Simulation summary

Formula  Case  Method  Remark  Infrared intensity (per cell, field normal to the surface) [km/mol]
amorphous SiO<sub>2</sub> slab bearing 4.1 OH per square nanometer of surface  band of the bend of OH bonded to Si (mixed with the motion of the slab's own bonds; the lower in wavenumber of 2 such; one mode per cell) at the reacting site before the step O-H* + SiPh(OMe)3 → O-SiPh(OMe)2* + MeOH, 1.5 nm² cell  r2SCAN+rVV10  not checked against measurements; one small patch, and a learned potential made the glass; less sure, as it couples to atoms that were held  20
Si(100)-(2×1), with one NH2 and one H on each dimer, and every NH2 on the same side of the row  band of the rock of NH2 bonded to Si (4 modes per cell) at the reacting site before the step N-H* + HfCl4 → N-HfCl3* + HCl, 1.2 nm² cell  PBEsol  not checked against measurements  0.0
amorphous InGaZnO<sub>4</sub> slab bearing 6.9 OH per square nanometer of surface  band of the O-H stretch of hydrogen-bonded OH bonded to Ga and In (one mode per cell) at the reacting site after the step O-MoO2Cl* + H2O → O-MoO2(OH)* + HCl (earlier: MoO2Cl2 binds at O-H and loses Cl as HCl), 1.2 nm² cell  PBEsol  not checked against measurements; one small patch, and a learned potential made the glass; the product may have lower forms  42
β-Si3N4(0001) with 6.0 NH2 and 6.0 NH per nm²  band of the Mo-N stretch of N bonded to Mo and Si (mixed with the Si-N stretch of N bonded to Mo and Si; twist of NH2 bonded to two Si; one mode per cell) at the reacting site before the step N-MoF5* + N2H4 → N-MoF4(NHNH2)* + HF (earlier: MoF6 binds at N-H and loses F as HF; one surface proton had also moved), 1.5 nm² cell  rev-vdW-DF2  not checked against measurements  220
hydroxyl-terminated hexagonal La<sub>2</sub>O<sub>3</sub>(0001) with a surface OH density of 10.0 nm⁻²  band of the bend of OH bonded to three La (mixed with the bend of OH bonded to two La; the 3rd highest in wavenumber of 3 such; 5 modes per cell) at the reacting site before the step O-H* + MoO2Cl2 → O-MoO2Cl* + HCl, 1.2 nm² cell  PBEsol  not checked against measurements; one of several forms of this termination; less sure, as it couples to atoms that were held  15
Ir(111), with a quarter layer of O in fcc hollows (2×2)  band of the O-H stretch of weakly hydrogen-bonded OH bonded to two Ir (one mode per cell) at the reacting site after the step RuCp2 → C10H9Ru* + H* (RuCp2 dissociates at a C-H bond of a ring), 1.0 nm² cell  rev-vdW-DF2  not checked against measurements; the product may have lower forms  18
hydroxyl-covered (0001) face of alpha-Al<sub>2</sub>O<sub>3</sub> with 15.3 bridged OH groups/nm²  band of the rock of CH3 bonded to Si (the 2nd highest in wavenumber of 3 such; 2 modes per cell) at the reacting site before the step O-SiMe3* + ZnEt2 → O-ZnEt* + SiMe3Et (earlier: SiMe3(NMe2) binds at O-H and loses NMe2 as HNMe2), 1.4 nm² cell  rev-vdW-DF2  not checked against measurements  1.3
Ru(0001) (clean)  band of the rock of CH3 bonded to C (mixed with the O-C stretch of CH bonded to two C and O; the 2nd highest in wavenumber of 4 such; one mode per cell) at the reacting site after the step AlMe2(OiPr) → AlMe(OiPr)* + Me*, 1.0 nm² cell  PBEsol  not checked against measurements; the product may have lower forms  9.3